Relaxed structures from a DFT study of a single Co adatom on Cu(100) with Bi in a quarter of its top layer

They can include metastable forms and reference structures, such as a clean host or a free molecule. Learned potentials proposed many of the starting structures, and made any amorphous part.

A clean slab (Bi4Cu76), relaxed in r2SCAN+rVV10 with the first 32 atoms held:
80
Lattice="10.0709 0 0 0 10.0709 0 0 0 22.6" pbc="T T F"
Cu 0 0 2
Cu 2.518 0 2
Cu 5.035 0 2
Cu 7.553 0 2
Cu 0 2.518 2
Cu 2.518 2.518 2
Cu 5.035 2.518 2
Cu 7.553 2.518 2
Cu 0 5.035 2
Cu 2.518 5.035 2
Cu 5.035 5.035 2
Cu 7.553 5.035 2
Cu 0 7.553 2
Cu 2.518 7.553 2
Cu 5.035 7.553 2
Cu 7.553 7.553 2
Cu 1.259 1.259 3.78
Cu 3.776 1.259 3.78
Cu 6.294 1.259 3.78
Cu 8.812 1.259 3.78
Cu 1.259 3.776 3.78
Cu 3.776 3.776 3.78
Cu 6.294 3.776 3.78
Cu 8.812 3.776 3.78
Cu 1.259 6.294 3.78
Cu 3.776 6.294 3.78
Cu 6.294 6.294 3.78
Cu 8.812 6.294 3.78
Cu 1.259 8.812 3.78
Cu 3.776 8.812 3.78
Cu 6.294 8.812 3.78
Cu 8.812 8.812 3.78
Cu 0 0 5.559
Cu 2.518 0 5.568
Cu 5.035 0 5.559
Cu 7.553 0 5.568
Cu 0 2.518 5.568
Cu 2.518 2.518 5.591
Cu 5.035 2.518 5.568
Cu 7.553 2.518 5.591
Cu 0 5.035 5.559
Cu 2.518 5.035 5.568
Cu 5.035 5.035 5.559
Cu 7.553 5.035 5.568
Cu 0 7.553 5.568
Cu 2.518 7.553 5.591
Cu 5.035 7.553 5.568
Cu 7.553 7.553 5.591
Cu 1.246 1.246 7.352
Cu 3.79 1.246 7.352
Cu 6.281 1.246 7.352
Cu 8.825 1.246 7.352
Cu 1.246 3.79 7.352
Cu 3.79 3.79 7.352
Cu 6.281 3.79 7.352
Cu 8.825 3.79 7.352
Cu 1.246 6.281 7.352
Cu 3.79 6.281 7.352
Cu 6.281 6.281 7.352
Cu 8.825 6.281 7.352
Cu 1.246 8.825 7.352
Cu 3.79 8.825 7.352
Cu 6.281 8.825 7.352
Cu 8.825 8.825 7.352
Cu 2.518 0 9.079
Cu 7.553 0 9.079
Cu 0 2.518 9.079
Cu 2.518 2.518 9.082
Cu 5.035 2.518 9.079
Cu 7.553 2.518 9.082
Cu 2.518 5.035 9.079
Cu 7.553 5.035 9.079
Cu 0 7.553 9.079
Cu 2.518 7.553 9.082
Cu 5.035 7.553 9.079
Cu 7.553 7.553 9.082
Bi 0 0 10.006
Bi 5.035 0 10.006
Bi 0 5.035 10.006
Bi 5.035 5.035 10.006

A clean slab (Bi4Cu76), relaxed in PBEsol with the first 32 atoms held:
80
Lattice="10.08 0 0 0 10.08 0 0 0 22.6203" pbc="T T F"
Cu 0 0 2.002
Cu 2.52 0 2.002
Cu 5.04 0 2.002
Cu 7.56 0 2.002
Cu 0 2.52 2.002
Cu 2.52 2.52 2.002
Cu 5.04 2.52 2.002
Cu 7.56 2.52 2.002
Cu 0 5.04 2.002
Cu 2.52 5.04 2.002
Cu 5.04 5.04 2.002
Cu 7.56 5.04 2.002
Cu 0 7.56 2.002
Cu 2.52 7.56 2.002
Cu 5.04 7.56 2.002
Cu 7.56 7.56 2.002
Cu 1.26 1.26 3.784
Cu 3.78 1.26 3.784
Cu 6.3 1.26 3.784
Cu 8.82 1.26 3.784
Cu 1.26 3.78 3.784
Cu 3.78 3.78 3.784
Cu 6.3 3.78 3.784
Cu 8.82 3.78 3.784
Cu 1.26 6.3 3.784
Cu 3.78 6.3 3.784
Cu 6.3 6.3 3.784
Cu 8.82 6.3 3.784
Cu 1.26 8.82 3.784
Cu 3.78 8.82 3.784
Cu 6.3 8.82 3.784
Cu 8.82 8.82 3.784
Cu 0 0 5.562
Cu 2.52 0 5.568
Cu 5.04 0 5.562
Cu 7.56 0 5.568
Cu 0 2.52 5.568
Cu 2.52 2.52 5.592
Cu 5.04 2.52 5.568
Cu 7.56 2.52 5.592
Cu 0 5.04 5.562
Cu 2.52 5.04 5.568
Cu 5.04 5.04 5.562
Cu 7.56 5.04 5.568
Cu 0 7.56 5.568
Cu 2.52 7.56 5.592
Cu 5.04 7.56 5.568
Cu 7.56 7.56 5.592
Cu 1.246 1.246 7.353
Cu 3.794 1.246 7.353
Cu 6.286 1.246 7.353
Cu 8.834 1.246 7.353
Cu 1.246 3.794 7.353
Cu 3.794 3.794 7.353
Cu 6.286 3.794 7.353
Cu 8.834 3.794 7.353
Cu 1.246 6.286 7.353
Cu 3.794 6.286 7.353
Cu 6.286 6.286 7.353
Cu 8.834 6.286 7.353
Cu 1.246 8.834 7.353
Cu 3.794 8.834 7.353
Cu 6.286 8.834 7.353
Cu 8.834 8.834 7.353
Cu 2.52 0 9.076
Cu 7.56 0 9.076
Cu 0 2.52 9.076
Cu 2.52 2.52 9.082
Cu 5.04 2.52 9.076
Cu 7.56 2.52 9.082
Cu 2.52 5.04 9.076
Cu 7.56 5.04 9.076
Cu 0 7.56 9.076
Cu 2.52 7.56 9.082
Cu 5.04 7.56 9.076
Cu 7.56 7.56 9.082
Bi 0 0 9.967
Bi 5.04 0 9.967
Bi 0 5.04 9.967
Bi 5.04 5.04 9.967

A clean slab (Bi4Cu76), relaxed in RPBE with the first 32 atoms held:
80
Lattice="10.3891 0 0 0 10.3891 0 0 0 23.3142" pbc="T T F"
Cu 0 0 2.063
Cu 2.597 0 2.063
Cu 5.194 0 2.063
Cu 7.792 0 2.063
Cu 0 2.597 2.063
Cu 2.597 2.597 2.063
Cu 5.194 2.597 2.063
Cu 7.792 2.597 2.063
Cu 0 5.194 2.063
Cu 2.597 5.194 2.063
Cu 5.194 5.194 2.063
Cu 7.792 5.194 2.063
Cu 0 7.792 2.063
Cu 2.597 7.792 2.063
Cu 5.194 7.792 2.063
Cu 7.792 7.792 2.063
Cu 1.299 1.299 3.9
Cu 3.896 1.299 3.9
Cu 6.493 1.299 3.9
Cu 9.09 1.299 3.9
Cu 1.299 3.896 3.9
Cu 3.896 3.896 3.9
Cu 6.493 3.896 3.9
Cu 9.09 3.896 3.9
Cu 1.299 6.493 3.9
Cu 3.896 6.493 3.9
Cu 6.493 6.493 3.9
Cu 9.09 6.493 3.9
Cu 1.299 9.09 3.9
Cu 3.896 9.09 3.9
Cu 6.493 9.09 3.9
Cu 9.09 9.09 3.9
Cu 0 0 5.733
Cu 2.597 0 5.741
Cu 5.194 0 5.733
Cu 7.792 0 5.741
Cu 0 2.597 5.741
Cu 5.194 2.597 5.741
Cu 0 5.194 5.733
Cu 2.597 5.194 5.741
Cu 5.194 5.194 5.733
Cu 7.792 5.194 5.741
Cu 0 7.792 5.741
Cu 5.194 7.792 5.741
Cu 2.597 2.597 5.766
Cu 7.792 2.597 5.766
Cu 2.597 7.792 5.766
Cu 7.792 7.792 5.766
Cu 1.284 1.284 7.579
Cu 3.911 1.284 7.579
Cu 6.479 1.284 7.579
Cu 9.105 1.284 7.579
Cu 1.284 3.911 7.579
Cu 3.911 3.911 7.579
Cu 6.479 3.911 7.579
Cu 9.105 3.911 7.579
Cu 1.284 6.479 7.579
Cu 3.911 6.479 7.579
Cu 6.479 6.479 7.579
Cu 9.105 6.479 7.579
Cu 1.284 9.105 7.579
Cu 3.911 9.105 7.579
Cu 6.479 9.105 7.579
Cu 9.105 9.105 7.579
Cu 2.597 0 9.353
Cu 7.792 0 9.353
Cu 0 2.597 9.353
Cu 2.597 2.597 9.352
Cu 5.194 2.597 9.353
Cu 7.792 2.597 9.352
Cu 2.597 5.194 9.353
Cu 7.792 5.194 9.353
Cu 0 7.792 9.353
Cu 2.597 7.792 9.352
Cu 5.194 7.792 9.353
Cu 7.792 7.792 9.352
Bi 0 0 10.265
Bi 5.194 0 10.265
Bi 0 5.194 10.265
Bi 5.194 5.194 10.265
